MS0 run on Pd6Ge2Sb (P-62m), (10-10) surface, 18.5 Å film finished: calculated band gap = 0.00 eV
r²SCAN run on orthorhombic LiCaBi intermetallic (Pnma, no. 62), (100) surface, d_slab = 3.8 Å finished: calculated band gap = 1.27 eV
HISS+SOC run on monoclinic beryllium thallium bromide (BeTlBr3) (C2/m, no. 12), (001) surface, d_slab = 10.8 Å finished: calculated band gap = 4.68 eV
HSE run on tetragonal MnReIr8 intermetallic (P4/m, no. 83) finished: calculated band gap = 0.00 eV